{"compound": "YZr₅N₆", "space_group": "C2/m", "method": "r²SCAN", "net moment [μB per atom]": 0.00}
{"compound": "full-Heusler Na₂TlSb", "method": "r²SCAN+rVV10", "net moment [μB per atom]": 0.00}
{"compound": "GaRuO4", "space_group": "Cmmm", "method": "r²SCAN", "net moment [μB per atom]": 0.00}
{"compound": "Co₁₄Pt", "space_group": "P4₂/mnm", "method": "r²SCAN", "net moment [μB per atom]": 1.77}
{"compound": "NaAg8Al4", "space_group": "I4/mmm", "method": "r²SCAN", "net moment [μB per atom]": 0.00}
{"compound": "Bi₂In₄S₉", "space_group": "P2₁/m", "method": "r²SCAN+rVV10", "net moment [μB per atom]": 0.00}
{"compound": "BaMg₆Zn₂", "space_group": "P4/mmm", "method": "r²SCAN", "net moment [μB per atom]": 0.00}
{"compound": "Pb₃Te₂Br₂", "space_group": "R-3m", "method": "r²SCAN+rVV10", "net moment [μB per atom]": 0.00}